1. RbTiF5 (space group R-3c): r2SCAN+U calculated least direct gap 5.90 eV
2. ZrIrPtH7 (zirconium iridium platinum hydride) (space group C2/m): r2SCAN volume 10.0 Å³ per atom
3. intermetallic Na2Tl5In (space group I4/mmm): r2SCAN density 8.92 g/cm³, energy above competing phases 13 meV/atom, cohesive energy 1.97 eV/atom, states at Fermi level 0.48 per eV per atom
4. CaMnTc2O6 (calcium manganese technetium oxide) (space group Pmn2_1): r2SCAN+U density 5.75 g/cm³, energy above competing phases 18 meV/atom
5. Li3CaF5 (lithium calcium fluoride) (space group Cmcm): HSE06 calculated band gap 10.22 eV
6. lead hydroxide (space group Pmn2_1): r2SCAN+rVV10 magnetic moment 0.00 μB per atom
7. Mn3Cl8 (manganese chloride) (space group C2/m): r2SCAN+U+rVV10 formation energy -1.33 eV per atom
8. Cs2RbPbF6 (space group Fm-3m): r2SCAN magnetic moment 0.00 μB per atom
9. K2PdCl5 (potassium palladium chloride) (space group P4/mmm): HSEsol density 2.67 g/cm³
10. lithium magnesium orthosilicate (space group Pc): PBEsol magnetic moment 0.00 μB per atom
11. CsAuF4 (space group Immm): r2SCAN bulk modulus 22 GPa
12. barium orthotitanate (space group Fmm2), start: r²SCAN: GW (G0W0 from r2SCAN) calculated band gap 4.10 eV